{"compound": "LiCuRhF₆", "space_group": "C2/c, No. 15", "method": "hybrid DFT (HSE06)", "calculated band gap [eV]": 3.4}
{"compound": "SrF₃", "space_group": "Cmcm, No. 63", "method": "hybrid DFT (HSE06)", "calculated band gap [eV]": 3.3}
{"compound": "TbDyCl₃", "space_group": "C2/m, No. 12", "method": "r2SCAN+rVV10", "remark": "4f levels left out", "calculated band gap [eV]": 0.8}
{"compound": "Sr₂AcPaAs₄", "space_group": "P2/m, No. 10", "method": "hybrid DFT (HSE06)", "calculated band gap [eV]": 0.7}
{"compound": "CePaV2O8", "space_group": "C2", "method": "hybrid DFT (HSE06)", "calculated band gap [eV]": 1.5}
{"compound": "HfZr₂Ni₃PdAs₄", "space_group": "Pm, No. 6", "method": "hybrid DFT (HSE06)", "calculated band gap [eV]": 0.0}
{"compound": "K3BiNi2O6", "space_group": "C2/m", "method": "hybrid DFT (HSE06)", "calculated band gap [eV]": 2.8}
{"compound": "NaSbI₄", "space_group": "C2/m, No. 12", "method": "hybrid DFT (HSE06)", "calculated band gap [eV]": 2.0}